formula; symmetry; theory; remark; result; observed
AgLaSi; #194; r2SCAN; -; "electrons per atom (filled shells, Si 3p) 3.3; band centre from the Fermi level (filled shells, Si 3p) -2.06 eV"; -
Cs4AmF10; C2/m; r2SCAN; -; "energy above hull 21 meV/atom; cohesive energy 3.80 eV/atom; density 4.70 g/cm³; formation energy with spin-orbit coupling -2.920 eV/atom"; -
GeSSe3Zr; #36; r2SCAN+rVV10; -; "nearest neighbours (Se–S) 2.23 Å; nearest neighbours (Ge–Se) 2.45 Å; nearest neighbours (Zr–S) 2.63 Å"; -
RbKMnSe2S; C2/m; HSE06; -; calculated band gap 0.8 eV; -
ScRhPdPt; Pmmm; r2SCAN; -; formation energy -0.9 eV/atom; -
ordered Rb0.5K1.5CdSn; #6; r2SCAN shifted to the HSE06 gap; -; "refractive index at 589 nm (at 37° from c) 2.53; refractive index at 589 nm (along b) 4.40; refractive index at 589 nm (at 51° from a) 5.10"; -
C9H13NO5; P-1; r2SCAN+rVV10 shifted to the HSE06 gap; -; "onset of direct absorption at 1 per μm 4.52 eV; calculated onset above band gap 0.12 eV; onset of direct absorption at 10 per μm 4.56 eV; direct absorption at 589 nm 0.00 per μm; efficiency of an ideal solar cell 0.5 μm thick by direct absorption 0.0 %"; -
SrCuIn; C2/m; r2SCAN; -; resistivity times mean free path along worst axis 32.9 ×10⁻¹⁶ Ω m²; -
titanium disulphide (TiS2); #166; r2SCAN+SOC; -; r2SCAN gap with the coupling 0.08 eV; TiS2 (C6 (CdI2 type), P-3m1): optical gap 0.7 eV (298 K, near-stoichiometric, slightly Ti-rich)
Ca4K2O16Si4U; #2; r2SCAN; -; "nearest neighbours (Si–O) 1.61 Å; nearest neighbours (U–O) 1.86 Å; nearest neighbours (Ca–O) 2.30 Å; nearest neighbours (K–O) 2.73 Å"; -
PbTe; Cmcm; r2SCAN+rVV10; -; "mean Bader basin volume (Pb) 28.2 Å³; mean Bader basin volume (Te) 39.4 Å³"; -
Cu2Sb4Sr3Zn2; #164; r2SCAN+rVV10; -; formation energy -0.7 eV/atom; -
η-carbide-type Co3NW3; -; r2SCAN; -; hydrostatic bulk modulus 291 GPa; -
LiYbAs; Pnma; r2SCAN; -; formation energy -1.2 eV/atom; -
Ir3Mn; #59; r2SCAN; -; states at the Fermi level 1.02 per eV per atom; -
BiCmTe3; R3m; r2SCAN+rVV10; -; "sizes of spin moments (with spin-orbit coupling, Cm) 6.67 μB; net spin moment (with spin-orbit coupling) 6.84 μB per formula unit"; -
KPrSSe; #160; r2SCAN+rVV10; 4f levels left out; "energy above hull 4 meV/atom; density 4.11 g/cm³"; -
CuGa6Pd5; #65; r2SCAN; -; "plasma frequency 6.28 eV; rms Fermi velocity 9.01 ×10⁵ m/s; resistivity times mean free path 11.6 ×10⁻¹⁶ Ω m²; lowest plasma frequency 5.76 eV; highest plasma frequency 6.53 eV; resistivity times mean free path along best axis 10.9 ×10⁻¹⁶ Ω m²"; -
AgPdF4; C2/m; HSE06; -; calculated least direct gap 1.53 eV; -
Cl6CuTc; #12; r2SCAN+U+rVV10; -; volume 23 Å³/atom; -
Ge2OSr2Y2; #139; r2SCAN; -; "plasma frequency 0.93 eV; rms Fermi velocity 3.26 ×10⁵ m/s; resistivity times mean free path 215 ×10⁻¹⁶ Ω m²; lowest plasma frequency 0.49 eV; highest plasma frequency 1.08 eV; resistivity times mean free path along best axis 171 ×10⁻¹⁶ Ω m²"; -
phenakite-type lithium zinc orthophosphate; -; r2SCAN; -; distance to the next valence band 0.01 eV; -
KC4N3; P-1; r2SCAN; -; "elastic constant (C11) 17.9 GPa; elastic constant (C12) 10.6 GPa; elastic constant (C13) 4.2 GPa; elastic constant (C22) 35.6 GPa; elastic constant (C23) 4.7 GPa; elastic constant (C33) 18.9 GPa"; -
Ge4Rh6Zr; #187; r2SCAN; -; "nearest neighbours (Rh–Ge) 2.41 Å; nearest neighbours (Zr–Rh) 3.05 Å"; -